Calculated properties

Calculations on thermal ALD of MoSi2 on Mo/Si-terminated tetragonal MoSi2(110) from Mo(N(CH3)2)4, then SiHCl3, then H2 (doses: 10 Pa for 2 s then 100 Pa for 10 s then 100 Pa for 10 s, with 5 s purges) with a mean-field microkinetic model on rev-vdW-DF2 (worse than guessing on published processes) (remark: this model missed its lab check; growth from the precursor alone may be false; the model has no sink for the precursor's carbon, so any that stays limits growth; some by-products' volatility is assumed; self-limited growth, with solid SiC favoured; the precursor alone deposits more if its residues can form a compound; growth that counts as self-limited may still rise with the dose) yield a net Mo atom uptake per ALD cycle at 300 °C of 4.3 atoms/nm² and a net Si atom uptake per ALD cycle at 300 °C of 8.6 atoms/nm².